| formula | space group | system | theory | result |
|---|---|---|---|---|
| orthorhombic ZrCr2B4 (zirconium chromium boride) | Immm | - | MACE-MPA-0 (machine-learned potential) | formation energy per atom -0.6 eV per atom |
| monoclinic RuGe (ruthenium germanide) | C2/m | in the CoGe lattice | r2SCAN | DOS within ~0.2 eV of EF 0.671 states/eV per atom |
| monoclinic Cr2TiTe2Se2 | Cm | ε_[100] = -1%, uniaxial | PET-OMat-S (machine-learned potential) | ΔE vs. the undeformed cell 0.467 meV per atom; uniaxial stress (tension positive) -0.674 GPa |
| LaNiSn2 | Cmcm | +0.8% biaxial strain in the (001) plane | r2SCAN | cell length a 4.567 Å; b 18.45 Å; length of lattice vector c 4.521 Å; theoretical density 7.588 g/cm3; mean nearest-neighbour (NN) spacing 2.745 Å; smallest first-neighbour distance of nickel 2.492 Å |